Q: What does r²SCAN+rVV10//rev-vdW-DF2 give for the reaction Rh(EtCp)(chd)* → Rh(cyclo[CH2CHCHCHCHCH])(EtCp)* + H* on Rh(111) precovered with 1.3 (EtCp) per nm² (1.57 nm² cell, chd: 1,3-cyclohexadiene) (remark: the same calculation in rev-vdW-DF2 missed its lab check on clean surfaces' barriers; any barrier to entering the layer is left out; the slab's lower magnetic state isn't used)?
A: The energy of the transition state relative to the gas-phase reactant is -0.78 eV.

Task: estimate the rev-vdW-DF2 result for N2H4* → 2 NH2* on acac-precovered Mo(321) (1.8 acac/nm²) (1.67 nm² cell, acac: acetylacetonate) (remark: this method missed its lab check on clean surfaces' barriers; the layer has a lower arrangement that the search missed; any barrier to entering the layer is left out).
Answer: energy of the transition state relative to the gas-phase reactant -1.61 eV

Q: What does RPBE//rev-vdW-DF2 give for the reaction Ru(C2H5)Cp(CO)2* → RuCp(CO)2* + C2H5* on Ru(0001) precovered with 3.1 C2H5 per nm² (1.59 nm² cell) (remark: the barrier may be too high, as the path starts above the reactants' lowest state; any barrier to entering the layer is left out)?
A: The energy of the transition state relative to the gas-phase reactant is 1.10 eV.